Calculated properties

| crystal | symmetry | case | observed | functional | remark | result |
|---|---|---|---|---|---|---|
| AlInP₂ | P4̄m2, no. 115 | - | Al0.5In0.5P (alloy, F-43m): smallest direct gap = 2.61 eV (film, 6e+17 carriers per cm³, p-type cladding layer in laser structure, photoreflectance) | HSE06@PBE | - | calculated largest spacing between adjacent energy levels near the Fermi level 2.263 eV; calculated energy separation between the highest filled and lowest empty states 2.263 eV |
| Mg5ZnS2Se3Te | Pm | - | - | LAK | doubtful: it includes the strain energy of another functional's geometry | ΔH_mix relative to Zn₆S₂Se₃Te (Pm) and Mg₆S₂Se₃Te (Pm) 13.35 meV per atom |
| titanium monohydride | Fm3̄m, no. 225 | hafnium at the titanium position, 1 in every 16 substituted | - | r²SCAN | - | unit-cell edge length a 4.203 Å; ⟨dNN⟩ (dopant site, 6-fold coordination) 2.154 Å; relative change in mean atomic volume 1.694 % |
| (100)-oriented Ga₂NP surface | Pmn2₁, no. 31 | 5.2 Å thick | - | MACE-MPA-0+D3(BJ) (machine-learned potential) | - | surface energy σ 0.90 J/m² |
| (101̄0)-oriented HfScSi surface | P6₃/mmc, no. 194 | 4.0 Å thick | - | PBE | doubtful: it includes the strain energy of another functional's geometry | surface energy σ 1.47 J/m² |
| Ca₁₂N₄AsP₃ | Pm, no. 6 | - | - | PBEsol | - | density 2.858 g/cm^3; mean nearest-neighbour distance 2.490 Å; unit-cell edge length a 6.580 Å; unit-cell parameter b 9.363 Å; lattice constant c 6.647 Å; conventional unit-cell parameter β 90.01 degrees |
| MoSeTe | P3̄m1, no. 164 | two-dimensional (2D) nanosheet, layer count 3 | - | rev-vdW-DF2 | doubtful | electron affinity (EA) 3.90 eV |
| (110)-oriented AlMoTi₂ surface | Fm3̄m, no. 225 | 11.1 Å thick | - | PBEsol | - | average DOS within approximately ±0.2 eV of the Fermi level 0.970 states/eV per atom |
| FePtSi2 | P21 | (001) surface, 14.0 Å film | - | r²SCAN | doubtful | calculated VBM–CBM gap 0.00 eV |
| Sn₃TiSe₈ | P3̄m1, no. 164 | antimony at the tin position (site 2 of 2), 1 in every 9 substituted | - | r²SCAN+rVV10 | doubtful: it includes the strain energy of another functional's geometry | substitution energy E_sub 0.89 eV |
| (112̄0)-oriented AlInO₃ surface | R3m, no. 160 | 8.1 Å thick | - | HSE06@PBE | - | calculated VBM–CBM gap 3.18 eV |
| LaOs2Si2 | I4/mmm | (100) surface, 8.4 Å film | - | r²SCAN+rVV10 | - | work function Φ 4.32 eV |
| (100)-oriented Al₄ZnCu surface | I422, no. 97 | 6.2 Å thick | - | AM05 | - | work function Φ 4.14 eV |
| B20 NiSi | P213 | (001) surface, 6.8 Å film | - | CHGNet 0.3.0 (machine-learned potential) | - | surface energy σ 0.63 J/m² |
| (110)-oriented B2 nickel monoaluminide surface | Pm3̄m, no. 221 | 22.3 Å thick | - | PBEsol | - | mean nearest-neighbour distance 2.460 Å; film thickness measured between the outermost atomic centers 20.41 Å; min. internuclear distance 2.389 Å |
| tantalum disulphide | - | neutral tantalum monovacancy in a sheet, 36-atom supercell | - | PBEsol | doubtful | average DOS within approximately ±0.4 eV of the Fermi level 0.596 states/eV per atom |